Simulation summary

With r²SCAN (our DFT code, free layers: 2, k points: 12, layers: 4), we obtain for O adsorbed on monolayer Co on Rh(111) under -4% strain an adsorption energy of atomic oxygen at 1/4 monolayer coverage of -2.96 eV.

Calculations on the S-substituted (20-21) grain boundary of Ru (small-volume site) with PET-MAD (a learned potential, grain ang: 16, relaxed ang: 12) yield a per-defect segregation energy of -0.17 eV, a grain boundary energy (GBE) of 0.71 J m-2 and an excess volume V_ex of 0.580 Å.

Calculations on the Σ19(116) Mo GB (model 2) with PET-MAD (a learned potential) yield a grain boundary energy (GBE) of 2.072 J m-2 and an excess volume V_ex of 0.0662 Å.

Calculations on the tin impurity occupying silicon site 1 in plane 1, surrounded by 4 Si, at an amorphous Pt0.50Si0.50 contact on silicon (sample 1) with HSE06 + SOC yield a segregation energy with respect to a bulk site of -0.17 eV and a change in electron barrier height (ΔΦ_B,n) of -0.056 eV.

Calculations on substitutional S on Si site 2 (2 Ti and 3 Si neighbors) in layer 1 of the a-Ti0.50Si0.50/Si interface (sample 13) with r²SCAN (VASP, unrelaxed, k points: 4) yield a segregation energy with respect to a bulk site of -1.15 eV and a change in electron barrier height (ΔΦ_B,n) of -0.197 eV.

Calculations on O hopping along O-Ge(for Si⁴⁺)-O in amorphous SiO2, model E (around 14: Si-O-Si 117° and 120°) at -5.0% strain with r²SCAN (VASP, on a learned potential's structure, spin orbit: False) yield a migration barrier height ΔE_m of 0.94 eV.

With PET-MAD (a learned potential), we obtain for the Rh Σ19(331) GB with F substituting for Rh at the open site a per-defect segregation energy of -2.09 eV, a grain boundary energy (GBE) of -0.91 J m-2 and an excess volume V_ex of 0.874 Å.

With r²SCAN (our DFT code, on a learned potential's structure, grain ang: 15, mesh ang: 24, relaxed ang: 11), we obtain for a Σ13(320) grain boundary in Ir with Cl for its roomy atom a per-defect segregation energy of -3.39 eV.